{"formula": "cubic Ba2TaSnO6", "sg": "Fm-3m, cubic", "xc": "SevenNet-0 (machine-learned potential)", "modulus of rigidity (Hill average) [GPa]": 55.00, "Young's modulus E in the Hill approximation [GPa]": 141.0, "highest Gamma-point phonon wavenumber of the calculated cell [cm-1]": 638.4, "Poisson's ratio (Hill)": 0.282, "longitudinal wave velocity of the polycrystalline aggregate [km s⁻¹]": 5.004, "isotropic aggregate V_S [km s⁻¹]": 2.759}
{"formula": "monoclinic MoSeTe", "sg": "Cm, monoclinic", "xc": "PET-OMat-S+D3(BJ) (machine-learned potential)", "modulus of rigidity (Hill average) [GPa]": 32.39, "Young's modulus E in the Hill approximation [GPa]": 81.05, "Poisson's ratio (Hill)": 0.251}